Computed values

rock salt MgO, Fe at the Mg position (Fe_Mg), charge -1, spin 3/2, about D2h symmetry, nucleus: Mg with 6 O at 2.00 to 2.11 Å, 4.22 Å from the atom with the most spin, mean of 4 alike
functional: DD-PBE0 on HSE06 geometries
²⁵Mg NQCC: -5.29 MHz
spin density integrated over the atom's Voronoi cell: 0.003 electrons